Crystal; Case; Functional; Remark; Standard reduction potential vs SHE [V]
aqueous half-reaction [VOF(H2O)4]⁺ + e⁻ ⇌ [VF(OH)2(H2O)3]; -; PBE0-D3(BJ)/SMD//B3LYP-D4 with 12 explicit outer waters; the method's mean absolute error on like measurements is 0.19 V; 0.27
the aqueous half-reaction [GeCl3(OH)2]⁻ + 2 H⁺ + 2 e⁻ ⇌ [GeCl3]⁻ + 2 H2O; -; DLPNO-CCSD(T)/CBS//B3LYP-D4 plus ωB97M-V/SMD solvation with no outer waters; "the same calculation in ωB97M-V/SMD missed its lab check; the method's mean absolute error on like measurements is 0.29 V"; 0.23
aqueous half-reaction [SnCl2(H2O)4]²⁺ + 2 e⁻ ⇌ [SnCl2(H2O)] + 3 H2O; -; ωB97M-V/SMD//B3LYP-D4 with 12 explicit outer waters; the method's mean absolute error on like measurements is 0.19 V; 0.17
the aqueous half-reaction [SbF4(OH)2]⁻ + 2 H⁺ + 2 e⁻ ⇌ [SbF4(H2O)]⁻ + H2O; -; r2SCAN-D4/SMD//B3LYP-D4 with no outer waters; "the same calculation in ωB97M-V/SMD missed its lab check; the method's mean absolute error on like measurements is 0.26 V"; 0.35
the aqueous half-reaction [Ni(HO2)(H2O)5]²⁺ + e⁻ ⇌ [Ni(HO2)(H2O)5]⁺; ligand, in any protonation state: peroxide; ωB97M-V/C-PCM//B3LYP-D4 with no outer waters and a literature proton hydration energy; "the same calculation in ωB97M-V/SMD missed its lab check; a ligand is largely a radical, so the oxidation state is only formal"; 1.32
[WOCl2(OH)(H2O)2]/[WCl2(OH)3(H2O)]⁻ couple in aqueous solution; -; ωB97M-V/SMD//B3LYP-D4 with 12 explicit outer waters; the method's mean absolute error on like measurements is 0.19 V; -0.72
aqueous reduction [Te(OH)6] + 2 e⁻ → [TeO3]²⁻ + 3 H2O; -; ωB97M-V/C-PCM//B3LYP-D4 with no outer waters and a literature proton hydration energy; the same calculation in ωB97M-V/SMD missed its lab check; 0.01
aqueous half-reaction [Ce(C2O4)(H2O)6]²⁺ + H2O + e⁻ ⇌ [Ce(C2O4)(H2O)7]⁺; ligand, in any protonation state: oxalate; ωB97M-V/SMD//B3LYP-D4 with 12 explicit outer waters; the method's mean absolute error on like measurements is 0.19 V; 1.78